Compound; Symmetry; Method; Net moment [μB per atom]; measured
K2Np2Se5; Cmce; r2SCAN+rVV10; 0.7; -
rocksalt YbAs; -; r²SCAN; 0.0; -
Gd2CF2; P-3m1, no. 164; r²SCAN; 0.0; -
Mn2FeO4; I4_1/amd, no. 141; r2SCAN+U; 0.6; Mn2FeO4 (spinel): saturation moment per atom = 0.221 μB
Li12Mo5O17; P-1, no. 2; r2SCAN+U; 0.0; -
Sc4HfGa5; P4/mmm, no. 123; r²SCAN; 0.0; -
BaMnPoO6; P312, no. 149; r²SCAN; 0.0; -
Nb3Mn4B7; Cmcm, no. 63; r²SCAN; 0.5; -
CoNi2Zn8; Immm, no. 71; r²SCAN; 0.0; -
Ti4VCo5; P4/mmm, no. 123; r²SCAN; 0.6; -
Zr6CoRh5; Immm, no. 71; r²SCAN; 0.0; -
K4AgMg3F12; Im-3m, no. 229; r²SCAN; 0.1; -
KO3; I4/mcm, no. 140; r²SCAN; 0.0; -
EuNi2Si2N; I4/mmm, no. 139; r²SCAN; 0.0; -
La3Zn2Al; P-3m1, no. 164; r²SCAN; 0.0; -
Rb2CdFeCl6; C2/m; r2SCAN+U+rVV10; 0.0; -
ZrMnRhIr; F-43m; r²SCAN; 1.3; -
CsCdMnCl6; C2; r2SCAN+U+rVV10; 0.4; -
CuTa2O6; Pmmm, no. 47; r2SCAN+U; 0.1; -
V3AsSe3; P6_3/m, no. 176; r²SCAN; 0.0; -
Mg30NiVO32; P4/mmm; r2SCAN+U; 0.1; -
ScTi; Pbcm, no. 57; r²SCAN; 0.0; -
Ni15Cu4Ga; P4/mmm; r²SCAN; 0.4; -
VFeCoZn; F-43m; r²SCAN; 0.0; -